Formula, System, Method, Remark, E_seg relative to the most stable bulk Ir site (negative = bound) [eV]
O diffusion along the coincidence interface of Ir(111) with N-terminated wurtzite AlN(000-1), "coincidence-site match of 4:3 surface cells, θ = 30°, AlN strain 1%, 1%", RPBE, "the same calculation in r2SCAN missed its lab check; an idealized interface; metastable, as the host can rebuild around the defect", -1.93
S diffusion along the Ir(111)/N-terminated WC-type TaN(0001) coincidence interface, "coincidence-site match of 16:13 surface cells, θ = 13.9°, TaN strain 2.7%, 2.7%", PBEsol, the same calculation in r2SCAN missed its lab check; an idealized interface, -2.48
diffusion of Si within the plane of the Σ3 (112)/[1-10] symmetric tilt GB of FCC Ir, -, RPBE, the same calculation in r2SCAN missed its lab check, -0.48